| Crystal | Space group | System | Theory | Remark | Result |
|---|---|---|---|---|---|
| cubic Laves phase HfW2 | - | - | SevenNet-l3i5 (machine-learned potential) | - | minimum optical phonon frequency ω_min at the Γ point (imaginary modes negative) 93.24 cm⁻¹ |
| tetragonal rutile tin(IV) oxide | - | uniaxially strained by -0.75% along [100] | PBE | - | strain energy 0.164 meV atom⁻¹; uniaxial stress (+ tensile, − compressive) -0.575 GPa |
| ZnGeTe2 | R-3m | - | PBEsol | - | DOS near EF (about ±0.2 eV) 0.314 states/eV per atom; mean Fermi speed 7.931 10⁵ m/s |
| Ge2SbInTe5 | P3m1 | - | rev-vdW-DF2 | doubtful: the gap is so narrow that the bands may be crossed or inverted | calculated energy band gap 0.10 eV |
| BaMnPBi | I4/mmm | - | PBE | - | calculated energy band gap 0.00 eV |
| LiBiTi2O6 | R3 | +1% (0001) biaxial strain | r²SCAN+SOC | - | directional harmonic mean hole mass ⟨1/mh*⟩⁻¹ 2.481 m_e; strain energy 1.916 meV atom⁻¹; mean in-plane stress σ∥ (positive = tensile) 2.639 GPa |
| silicon(IV) selenide (SiSe2) | P3_121 | ε_biax = +1% in the (0001) plane, all other strains zero | PBEsol | - | strain energy 0.610 meV atom⁻¹; mean in-plane stress σ∥ (positive = tensile) 0.598 GPa |
| ordered InP0.5As0.5 | P-4m2 | under +1.2% shear between [110] and [001] | RPBE | - | strain energy 0.433 meV atom⁻¹; shear stress 0.404 GPa |
| InGaAl2S5O | P1 | - | PBEsol | - | unit-cell edge length a 7.305 Å; b lattice parameter 7.757 Å; cell parameter along the c axis 7.860 Å; density ρ 3.674 g/cm³; avg. NN distance rNN 2.154 Å; shortest In–neighbor distance in the first coordination shell 2.088 Å |
| GeSn2N4 | Pm | under 6 GPa pressure | PET-OMAD-S (machine-learned potential) | - | cell volume per atom 14.0 Å³/atom |
| TmVSi3 | P6_3/mmc | - | PBE | - | cell volume per atom 16.6 Å³/atom |
| SnGe2Se3 | P-3m1 | +3% (0001) biaxial strain | PET-MAD-S 1.6 (machine-learned potential) | - | cell volume per atom 24.8 Å³/atom |
| high-temperature cubic Ni3Sn | - | - | PBEsol | - | DOS near EF (about ±0.2 eV) 0.732 states/eV per atom; mean Fermi speed 4.529 10⁵ m/s |
| Hf4TiN5 | I4/mmm | -0.5% biaxial strain in the (001) plane | r2SCAN | - | cell volume per atom 11.1 Å³/atom |
| ordered Ga0.75Al0.25P0.75As0.25 | R3m | - | mBJ | - | average electron effective mass 0.37 m_e |
| ZrOSe | F-43m | - | HSE06@PBE | - | calculated energy band gap 2.36 eV |